{"compound": "TaPtTe5", "space_group": "Cmcm", "method": "r²SCAN+D4", "area-normalized exfoliation energy [meV Å⁻²]": 17.39}
{"compound": "MnGe2I6", "space_group": "P-31m", "method": "r²SCAN+U+rVV10", "area-normalized exfoliation energy [meV Å⁻²]": 13.2}
{"compound": "MgRh2Te4", "space_group": "C2/m", "method": "DFT-r2SCAN", "area-normalized exfoliation energy [meV Å⁻²]": 9.8}
{"compound": "1T-TaS2", "space_group": "P-3m1", "method": "optB86b-vdW", "area-normalized exfoliation energy [meV Å⁻²]": 27.8}
{"compound": "NbBr2", "space_group": "C2/m", "method": "r²SCAN+rVV10", "area-normalized exfoliation energy [meV Å⁻²]": 11.1}
{"compound": "YSiI", "space_group": "P-3m1", "method": "r²SCAN+rVV10", "area-normalized exfoliation energy [meV Å⁻²]": 15.18}
{"compound": "Nb3Se4S2", "space_group": "C2/m", "method": "r²SCAN+rVV10", "area-normalized exfoliation energy [meV Å⁻²]": 24.94}
{"compound": "CoMoSeO6", "space_group": "P21", "method": "r²SCAN+U+rVV10", "area-normalized exfoliation energy [meV Å⁻²]": 31.6, "exfoliation energy excluding the vdW contribution [meV Å⁻²]": 12.4}
{"compound": "PtTe", "space_group": "R-3m", "method": "r²SCAN+D4", "area-normalized exfoliation energy [meV Å⁻²]": 37.5, "exfoliation energy excluding the vdW contribution [meV Å⁻²]": 18.69}
{"compound": "MnNbSe5", "space_group": "P21/m", "method": "r²SCAN+rVV10", "area-normalized exfoliation energy [meV Å⁻²]": 24.94}
{"compound": "FeTaTe3", "space_group": "P21/m", "method": "r²SCAN+rVV10", "area-normalized exfoliation energy [meV Å⁻²]": 20.7}
{"compound": "SmBr3", "space_group": "Cmcm", "method": "r²SCAN+rVV10", "area-normalized exfoliation energy [meV Å⁻²]": 15.1, "exfoliation energy excluding the vdW contribution [meV Å⁻²]": 2.93}
{"compound": "UC5O6N2H2", "space_group": "C2/c", "method": "r²SCAN+rVV10", "area-normalized exfoliation energy [meV Å⁻²]": 13.15}
{"compound": "Fe(SCN)2", "space_group": "C2/m", "method": "r²SCAN+rVV10", "area-normalized exfoliation energy [meV Å⁻²]": 14.6, "exfoliation energy excluding the vdW contribution [meV Å⁻²]": 3.43}
{"compound": "La2Te5", "space_group": "Cmcm", "method": "r²SCAN+D4", "area-normalized exfoliation energy [meV Å⁻²]": 17.8, "exfoliation energy excluding the vdW contribution [meV Å⁻²]": 5.33}
{"compound": "Ge3Te4", "space_group": "R-3m", "method": "r²SCAN+rVV10", "area-normalized exfoliation energy [meV Å⁻²]": 23.4, "exfoliation energy excluding the vdW contribution [meV Å⁻²]": 7.19}
{"compound": "Ta2Se", "space_group": "P4/nmm", "method": "r²SCAN+rVV10", "area-normalized exfoliation energy [meV Å⁻²]": 34.3, "exfoliation energy excluding the vdW contribution [meV Å⁻²]": 8.36}
{"compound": "Ta2Te3", "space_group": "C2/m", "method": "r²SCAN+rVV10", "area-normalized exfoliation energy [meV Å⁻²]": 21.3, "exfoliation energy excluding the vdW contribution [meV Å⁻²]": 5.05}
{"compound": "MnPt2Se6", "space_group": "C2/m", "method": "r²SCAN+rVV10", "area-normalized exfoliation energy [meV Å⁻²]": 20.25}
{"compound": "Bi4TeS5", "space_group": "Cm", "method": "r²SCAN+rVV10", "area-normalized exfoliation energy [meV Å⁻²]": 17.1}
{"compound": "NbS3-I", "space_group": "P-1", "method": "r²SCAN+D4", "area-normalized exfoliation energy [meV Å⁻²]": 16.9, "exfoliation energy excluding the vdW contribution [meV Å⁻²]": 4.2}
{"compound": "rhombohedral Bi2Te3", "space_group": "R-3m", "method": "vdW-DF-cx", "area-normalized exfoliation energy [meV Å⁻²]": 23.9, "isolated-layer ionization energy IE (work function if metallic) [eV]": 5.465, "areal magnetization of an isolated monolayer [μB per nm²]": 0, "calculated monolayer E_g,dir − E_g [eV]": 0.22, "calculated band gap shift of the free-standing single layer relative to the bulk [eV]": 0.79}
{"compound": "Y2Te2Se", "space_group": "R-3m", "method": "r²SCAN+rVV10", "area-normalized exfoliation energy [meV Å⁻²]": 16.8, "isolated-layer ionization energy IE (work function if metallic) [eV]": 6.171, "areal magnetization of an isolated monolayer [μB per nm²]": 0, "calculated monolayer E_g,dir − E_g [eV]": 0.65, "calculated band gap shift of the free-standing single layer relative to the bulk [eV]": 0.23}
{"compound": "Sb2Te2S", "space_group": "R-3m", "method": "r²SCAN+D4", "area-normalized exfoliation energy [meV Å⁻²]": 16.0, "exfoliation energy excluding the vdW contribution [meV Å⁻²]": 5.28}